First-principles data

| compound | space group | method | remark | E_mix (ref. Ba2TiSnO6 and Sr2TiSnO6, both P4mm) [meV atom⁻¹] |
|---|---|---|---|---|
| Ba1 O6 Sn1 Sr1 Ti1 | Pmm2 | PBE | doubtful: it includes the strain energy of another functional's geometry | 4.627 |